1. Hg2CuTi-type Mn₂CoGe, uniaxially strained by +1% along [001], zero transverse strain: SCAN (remark: doubtful) electronic density of states near the Fermi level (within about 0.2 eV) 0.443 states/eV per atom, average Fermi velocity 2.809 10⁵ m/s, near-E_F spin polarization 95.82 %, maximum spin magnetic moment on a single atom 3.240 μ_B
2. CrZrCN in P4/mmm, using the VZrCN cell parameters: WC electronic density of states near the Fermi level (within about 0.2 eV) 0.543 states/eV per atom, average Fermi velocity 3.367 10⁵ m/s, near-E_F spin polarization 55.44 %, maximum spin magnetic moment on a single atom 2.281 μ_B
3. In2AuSb3 in P-3m1: DFT (PBE) electronic density of states near the Fermi level (within about 0.2 eV) 0.539 states/eV per atom
4. Cs₂AuInI₆ in P4/mmm: DFT (r2SCAN) electronic density of states near the Fermi level (within about 0.2 eV) 0.108 states/eV per atom
5. PtSe in P6₃/mmc: DFT (PBEsol) electronic density of states near the Fermi level (within about 0.2 eV) 0.552 states/eV per atom, E − E(P42/m) 205.1 meV atom⁻¹
6. Ba2InVO6 in P4/mmm: rSCAN electronic density of states near the Fermi level (within about 0.2 eV) 0.082 states/eV per atom
7. LaZn₃PAs₂ in P6̄m2: DFT (LDA) (remark: doubtful) electronic density of states near the Fermi level (within about 0.2 eV) 0.026 states/eV per atom
8. rhenium hexachloride in R3̄, uniaxially strained by -3% along [0001]: rev-vdW-DF2 electronic density of states near the Fermi level (within about 0.2 eV) 0.610 states/eV per atom, near-E_F spin polarization 67.67 %, maximum spin magnetic moment on a single atom 0.774 μ_B, strain energy per atom 3.130 meV atom⁻¹, uniaxial stress (tension positive) -1.302 GPa
9. Ni₃IrGe₂Si₂ in I4mm: DFT (PBE) electronic density of states near the Fermi level (within about 0.2 eV) 0.237 states/eV per atom
10. Sn₂TeSe, sheet, using the Ge₂TeSe cell parameters: DFT (PBE) electronic density of states near the Fermi level (within about 0.2 eV) 0.098 states/eV per atom
11. AgAu2In in F-43m: DFT (PBEsol) electronic density of states near the Fermi level (within about 0.2 eV) 0.269 states/eV per atom, average Fermi velocity 13.22 10⁵ m/s
12. CuO in P42/mmc, -4.5% biaxial strain in the (001) plane: LDA (VWN) electronic density of states near the Fermi level (within about 0.2 eV) 0.594 states/eV per atom, average Fermi velocity 2.794 10⁵ m/s
13. V₃B₄ in Immm, biaxially strained by +0.8% in the (001) plane: DFT (LDA) electronic density of states near the Fermi level (within about 0.2 eV) 0.399 states/eV per atom, strain energy per atom 2.405 meV atom⁻¹, average in-plane normal stress (+ tensile, − compressive) 5.630 GPa
14. TaSbSe₅ in Pm, at a pressure of 12 GPa: DFT (r2SCAN) electronic density of states near the Fermi level (within about 0.2 eV) 0.370 states/eV per atom
15. PtAu in Pm-3m: DFT (r2SCAN) electronic density of states near the Fermi level (within about 0.2 eV) 0.681 states/eV per atom, average Fermi velocity 5.043 10⁵ m/s, shear modulus (VRH average) 27.95 GPa, Hill-averaged Young's modulus 80.12 GPa, ΔE relative to the CuPt-type structure 94.48 meV atom⁻¹, Poisson's ratio (Voigt–Reuss–Hill average) 0.433
16. V₄CN₃ in Pm3̄m, at a pressure of 7.5 GPa: RPBE electronic density of states near the Fermi level (within about 0.2 eV) 0.764 states/eV per atom, shear modulus (VRH average) 185.4 GPa, Hill-averaged Young's modulus 468.6 GPa, elastic constant C11 667.1 GPa, elastic constant C12 162.6 GPa, elastic constant C44 150.6 GPa
17. AuC6 in P6/mmm: r2SCAN+SOC (remark: doubtful: it relaxed to a cell whose proportions differ from the given one's by over 8%) electronic density of states near the Fermi level (within about 0.2 eV) 0.179 states/eV per atom
18. WPtS₄ in P2/m, at a pressure of 1.5 GPa: DFT (r2SCAN) electronic density of states near the Fermi level (within about 0.2 eV) 0.427 states/eV per atom
19. CoPtSi₂ in Pmn2₁: DFT (r2SCAN) electronic density of states near the Fermi level (within about 0.2 eV) 0.178 states/eV per atom
20. LiTi₃O₄ in Cmmm: DFT (LDA) electronic density of states near the Fermi level (within about 0.2 eV) 0.439 states/eV per atom
21. TaNb₄N₅ in C2/m, at a pressure of 15 GPa: optB88-vdW electronic density of states near the Fermi level (within about 0.2 eV) 0.397 states/eV per atom
22. Cu₂Mn₂AsSb in P4mm, uniaxially strained by +2.4% along [001]: DFT (PBEsol) (remark: not the ground state) electronic density of states near the Fermi level (within about 0.2 eV) 0.615 states/eV per atom, near-E_F spin polarization -34.18 %, maximum spin magnetic moment on a single atom 3.488 μ_B, strain energy per atom 2.151 meV atom⁻¹, uniaxial stress (tension positive) 1.587 GPa
23. Nb₃Ga₂ in P4/mbm: rSCAN electronic density of states near the Fermi level (within about 0.2 eV) 0.379 states/eV per atom
24. HfZrCN in P3m1: r2SCAN+rVV10 electronic density of states near the Fermi level (within about 0.2 eV) 0.284 states/eV per atom, average Fermi velocity 5.576 10⁵ m/s
25. CaGa₂ in P6₃/mmc, biaxially strained by +1% in the (0001) plane: revTPSS electronic density of states near the Fermi level (within about 0.2 eV) 0.133 states/eV per atom
26. gallium(II) sulfide in P6₃/mmc, B4-type starting model: PBEsol+D3 electronic density of states near the Fermi level (within about 0.2 eV) 0.372 states/eV per atom, average Fermi velocity 6.632 10⁵ m/s, E − E(P63/mmc) 280.6 meV atom⁻¹
27. CoRu in R-3m: DFT (PBEsol) (remark: not the ground state) electronic density of states near the Fermi level (within about 0.2 eV) 1.395 states/eV per atom, average Fermi velocity 4.036 10⁵ m/s
28. RuIr in R3̄m: SCAN electronic density of states near the Fermi level (within about 0.2 eV) 0.807 states/eV per atom, average Fermi velocity 7.080 10⁵ m/s
29. Re₂S₃Se in P3m1: DFT (LDA) electronic density of states near the Fermi level (within about 0.2 eV) 0.768 states/eV per atom
30. TaNbMoP3 in P3m1, +2% biaxial strain in the (0001) plane, other dimensions held: DFT (PBE) electronic density of states near the Fermi level (within about 0.2 eV) 0.385 states/eV per atom
31. CoPt₂Si₆ in I4/mmm: DFT (PBEsol) electronic density of states near the Fermi level (within about 0.2 eV) 0.166 states/eV per atom
32. GaAlNAs in Pmm2, biaxially strained by +2.25% in the (001) plane: AM05 electronic density of states near the Fermi level (within about 0.2 eV) 0.128 states/eV per atom